Bi4V2O11 (space group P21/c) was studied in DFT-r2SCAN, where its elastic tensor component C44 equals 23.0 GPa, its elastic tensor component C55 equals 40.1 GPa, its elastic tensor component C66 equals 37.1 GPa, its elastic tensor component C15 equals -25.4 GPa, its elastic tensor component C25 equals -1.9 GPa and its elastic tensor component C35 equals 6.0 GPa.
Within DFT-r2SCAN, rubidium dimolybdate (Rb₂Mo₂O₇) (space group Ama2) is found to have an elastic tensor component C11 of 52.1 GPa, an elastic tensor component C12 of 17.0 GPa, an elastic tensor component C13 of 19.6 GPa, an elastic tensor component C22 of 48.8 GPa, an elastic tensor component C23 of 19.1 GPa and an elastic tensor component C33 of 40.5 GPa.
Within r2SCAN+rVV10, dilithium tartrate (C₄H₄Li₂O₆) (space group Cc) is found to have an elastic tensor component C44 of 10.1 GPa, an elastic tensor component C55 of 15.8 GPa, an elastic tensor component C66 of 23.4 GPa, an elastic tensor component C15 of 3.1 GPa, an elastic tensor component C25 of -5.1 GPa and an elastic tensor component C35 of 3.8 GPa.
LaPtAu₂ (space group C2/c) was studied in DFT-r2SCAN (remark: elastically unstable), where its elastic tensor component C44 equals -17.9 GPa, its elastic tensor component C55 equals 46.2 GPa, its elastic tensor component C66 equals 32.0 GPa, its elastic tensor component C15 equals -2.7 GPa, its elastic tensor component C25 equals 13.4 GPa and its elastic tensor component C35 equals 11.2 GPa.
Mg₄Rh₂SnGe (space group P6̄m2) was studied in DFT-r2SCAN, where its elastic tensor component C11 equals 191 GPa, its elastic tensor component C12 equals 102 GPa, its elastic tensor component C13 equals 41.8 GPa, its elastic tensor component C33 equals 124 GPa and its elastic tensor component C44 equals 47.2 GPa.
Ba3Si2P4 (space group C2/c) was studied in r2SCAN+rVV10, where its elastic tensor component C44 equals 17.6 GPa, its elastic tensor component C55 equals 21.2 GPa, its elastic tensor component C66 equals 41.1 GPa, its elastic tensor component C15 equals 2.7 GPa, its elastic tensor component C25 equals -2.3 GPa and its elastic tensor component C35 equals 5.9 GPa.
Zr₂Co₃CuAl₂ (space group P3m1) was studied in DFT-r2SCAN, where its elastic tensor component C11 equals 234 GPa, its elastic tensor component C12 equals 79.5 GPa, its elastic tensor component C13 equals 85.8 GPa, its elastic tensor component C33 equals 236 GPa, its elastic tensor component C44 equals 63.2 GPa and its elastic tensor component C14 equals 3.6 GPa.
Within r2SCAN+rVV10, BiGaAl₂S₆ (space group C2/c) is found to have an elastic tensor component C46 of -0.9 GPa.
Within DFT-r2SCAN, Y₃Ga (space group Immm) is found to have an elastic tensor component C11 of 92.7 GPa, an elastic tensor component C12 of 32.9 GPa, an elastic tensor component C13 of 37.4 GPa, an elastic tensor component C22 of 95.2 GPa, an elastic tensor component C23 of 13.8 GPa and an elastic tensor component C33 of 106 GPa.
Within DFT-r2SCAN, BaPtGa₆ (space group P4/mmm) is found to have an elastic tensor component C11 of 131 GPa, an elastic tensor component C12 of 36.0 GPa, an elastic tensor component C13 of 52.0 GPa, an elastic tensor component C33 of 131 GPa, an elastic tensor component C44 of 34.7 GPa and an elastic tensor component C66 of 32.4 GPa.
VFe₂Pd₆ (space group Fmmm) was studied in DFT-r2SCAN, where its elastic tensor component C11 equals 213 GPa, its elastic tensor component C12 equals 161 GPa, its elastic tensor component C13 equals 129 GPa, its elastic tensor component C22 equals 234 GPa, its elastic tensor component C23 equals 159 GPa and its elastic tensor component C33 equals 211 GPa.
Ba₃Al₁₀GeO₂₀ (space group C2/m) was studied in DFT-r2SCAN, where its elastic tensor component C44 equals 94.5 GPa, its elastic tensor component C55 equals 84.0 GPa, its elastic tensor component C66 equals 60.4 GPa, its elastic tensor component C15 equals 4.4 GPa, its elastic tensor component C25 equals 13.0 GPa and its elastic tensor component C35 equals -12.4 GPa.
YAgZn (space group P6₃/mmc) was studied in DFT-r2SCAN, where its elastic tensor component C11 equals 136 GPa, its elastic tensor component C12 equals 74.7 GPa, its elastic tensor component C13 equals 52.2 GPa, its elastic tensor component C33 equals 65.3 GPa and its elastic tensor component C44 equals 14.1 GPa.
Ba₂ZnAsN (space group P2₁/m) was studied in r2SCAN+rVV10, where its elastic tensor component C46 equals -0.2 GPa.
Within r2SCAN+rVV10, C₆H₈N₁₀ (space group P2₁/c) is found to have an elastic tensor component C11 of 39.1 GPa, an elastic tensor component C12 of 35.5 GPa, an elastic tensor component C13 of 18.0 GPa, an elastic tensor component C22 of 60.8 GPa, an elastic tensor component C23 of 18.0 GPa and an elastic tensor component C33 of 17.5 GPa.
Fe₆GaAl₅ (space group Cmmm) was studied in DFT-r2SCAN, where its elastic tensor component C44 equals 96.1 GPa, its elastic tensor component C55 equals 95.8 GPa and its elastic tensor component C66 equals 174 GPa.